- PbMgSSe (C2/m, no. 12): DFT (PBEsol) (remark: doubtful) static relative permittivity 40.9
- beryllium lithium vanadium oxide (BeLiVO4) (I-4, no. 82), +2.25% equibiaxial strain in (100), other strain components zero: r2SCAN meta-GGA static relative permittivity 7.8
- K3H2F (Immm): r2SCAN+D3(BJ) static relative permittivity 6.3
- Na3NbS2Se2 (Fmm2): DFT (PBEsol) static relative permittivity 12.3
- AgBC4N4 (silver tetracyanoborate) (P-43m, no. 215): DFT (PBEsol) static relative permittivity 3.0
- CdMg3S3Se (R3m, no. 160): r2SCAN meta-GGA static relative permittivity 7.0
- potassium lanthanum yttrium oxide (K2LaYO4) (P2/m, no. 10), under +2.25% shear between [010] and [001]: DFT (PBEsol) static relative permittivity 17.2
- sodium lithium oxide (Na2LiO3) (Cm, no. 8): r2SCAN meta-GGA static relative permittivity 5.1
- Cd2Zn2S3Se (Cmm2, no. 35): DFT (PBEsol) (remark: doubtful) static relative permittivity 9.9
- gallium scandium aluminum nitride (Ga2Sc2AlN5) (R3m, no. 160), pressurized to 12 GPa: r2SCAN meta-GGA static relative permittivity 34.7
- ZnCN2 (R-3m): DFT (PBEsol) static relative permittivity 16.4
- magnesium tantalum nitride (Mg2TaN3) (Cmc2_1, no. 36): r2SCAN meta-GGA static relative permittivity 9.3
- CsNO3 (caesium nitrate) (Pmmn, no. 59): DFT (PBEsol) static relative permittivity 6.9 [measured: CsNO3 (P31): static permittivity 9.4 (in the basal plane, 298 K, at 0.5 MHz)]
- yttrium copper tin sulfide (Y3CuSnS7) (P6_3, no. 173), (0001) plane strained biaxially by +1%: r2SCAN meta-GGA static relative permittivity 15.7
- MgZnGeS4 (I-4), +1.2% uniaxial strain along [110]: DFT (PBEsol) static relative permittivity 8.8
- NaAgLiRhH6 (F-43m): DFT (PBEsol) static relative permittivity 13.6
- rubidium lithium thorium oxide (Rb2Li2ThO4) (C2/m, no. 12), (010) plane strained biaxially by +0.75%: DFT (PBEsol) static relative permittivity 14.2
- Rb3KPo2 (P-4m2, no. 115): r2SCAN+D3(BJ)-ATM static relative permittivity 5.7
- SrZnCdF6 (P312), -1% biaxial strain in the (0001) plane: r2SCAN meta-GGA static relative permittivity 8.1
- Al2Te3 (dialuminum tritelluride) (Cc, no. 9), pressurized to 1.5 GPa: r2SCAN meta-GGA static relative permittivity 9.7
- Li3AsO4 (I-42m): GAM static relative permittivity 6.0
- lead cadmium selenide (Pb3CdSe4) (C2/m, no. 12), (010) plane strained biaxially by -0.75%: DFT (PBEsol) (remark: doubtful) static relative permittivity 84.8
- Ca4PSbO (I4mm): DFT (PBEsol) (remark: doubtful) static relative permittivity 23.2
- potassium actinium lanthanum oxide (K2AcLaO4) (P2/m, no. 10): r2SCAN meta-GGA static relative permittivity 18.0